Simulation summary

With DFT (LDA), we obtain for Nb4 S3 Se3 Te2 (space group P3m1) a near-Fermi-level density of states (DOS, window half-width ≈ 0.4 eV) of 0.788 states/eV per atom.
With SevenNet-l3i5+D3(BJ) (machine-learned potential), we obtain for O8 Ti3 Zr1 (space group P2/m) (-1% biaxial strain in the (010) plane) an E_strained − E_unstrained of 2.319 meV per atom and an average in-plane stress (tensile positive) of -3.359 GPa.
With DFT (LDA), we obtain for Ni1 Pt1 Si3 (space group P3m1) (remark: doubtful: it includes the strain energy of another functional's geometry) a formation energy from the elements of -0.32 eV atom⁻¹.
With SevenNet-l3i5 (machine-learned potential), we obtain for Ca1 Hf2 O6 Pb1 (space group P4mm) a volume per atom of 14.3 A^3/atom.
With vdW-DF, we obtain for Ag1 Cl2 Li1 (space group P4/mmm) a formation energy from the elements of -1.39 eV atom⁻¹.
Calculations on Hf1 S8 Sn2 Zr1 (space group Pm) (+1% biaxial strain in the (001) plane) with PBE+D3(BJ) yield a longest S–neighbour distance in the first coordination sphere of 2.640 Å and an out-of-plane strain normal to (001) of -0.679 %.
Calculations on Hf1 O6 Sr2 Zr1 (space group I4/m) with DFT (LDA) yield a calculated min. direct gap of 3.836 eV.
Calculations on C1 Ge3 Si3 (space group Cm) (-1% uniaxial strain along [001]) with DFT-PBEsol yield a longest Si–neighbour distance in the first coordination sphere of 2.417 Å.
With SevenNet-l3i5 (machine-learned potential), we obtain for N6 Nb3 Ti2 Zr1 (space group P3m1) a VRH shear modulus G of 96.79 GPa, a VRH-averaged elastic modulus E of 259.6 GPa, a C11 of 391.5 GPa, a C12 of 191.8 GPa, a C13 of 228.3 GPa and a C33 of 374.5 GPa.
Calculations on Be1 Se3 Zn2 (space group Immm) with DFT (LDA) yield a formation energy from the elements of -0.34 eV atom⁻¹.
Calculations on Ba1 O6 Pb1 Zr2 (space group P4/mmm) with PBE0@PBE yield a calculated min. direct gap of 5.534 eV.
With PW91, we obtain for CeNi2Si2 (space group I4/mmm) a near-Fermi-level density of states (DOS, window half-width ≈ 0.2 eV) of 1.237 states/eV per atom.
With DFT (r2SCAN), we obtain for PbGeH8 (space group Amm2) a near-Fermi-level density of states (DOS, window half-width ≈ 0.2 eV) of 0.174 states/eV per atom.
Calculations on paraelectric antimony sulfide iodide (space group Pnma) (+2.4% uniaxial strain along [010], other dimensions held) with DFT (LDA) yield a direction-averaged hole mass m_h (harmonic mean) of 0.460 m₀, an E_strained − E_unstrained of 3.234 meV per atom and a tension-positive uniaxial stress of 1.575 GPa.
With PBE+D3(BJ), we obtain for In1 Sb1 Se2 Te1 (space group R3m) (on the lattice of BiSbSe2Te) a mean NN distance of 2.845 Å and a mean distance d_avg of the 6 nearest atoms from the In site of 2.929 Å.
Calculations on Ga2AlN3 (space group Cmc21) with GLLB-SC yield a direction-averaged hole mass m_h (harmonic mean) of 0.569 m₀.
With DFT-PBEsol, we obtain for rock-salt TaC (space group Fm-3m) a density of 14.65 g/cm3, a mean NN distance of 2.220 Å, a lattice parameter a of 4.439 Å and a mean distance d_avg of the 6 nearest atoms from the Ta site of 2.220 Å. As measured, it has a density of 14.53 g/cm³ (NaCl type, theoretical (from lattice)) and a = 4.45 Å.
With rev-vdW-DF2, we obtain for Ga2 Ge3 Te6 (space group R3m) a volume per atom of 27.3 A^3/atom.
Calculations on Co3 Mn3 S8 (space group R3̄m) with DFT (LDA) yield a net magnetic moment μ of 0.42 Bohr magnetons per atom.
Calculations on Ge1 N4 Pb1 Si1 (space group I2₁2₁2₁) with PET-OMAD-S (machine-learned potential) yield a formation energy from the elements of -0.06 eV atom⁻¹.
Calculations on Al1 Ge2 Sb1 Te5 (space group P3m1) (at 6 GPa) with rVV10 yield a relative change in volume ΔV/V_0 of -10.50 %.
Calculations on tetragonal NbRu with DFT-PBE yield a near-Fermi-level density of states (DOS, window half-width ≈ 0.2 eV) of 1.156 states/eV per atom and a mean magnitude of the group velocity on the Fermi surface of 4.733 10⁵ m/s.
With DFT-PBE, we obtain for In1 Li1 Mn2 O4 (space group Pmm2) a net magnetic moment μ of 1.24 Bohr magnetons per atom.
Calculations on In2GaAs3 (space group I-4m2) with DFT (LDA) yield a volume per atom of 25.6 A^3/atom.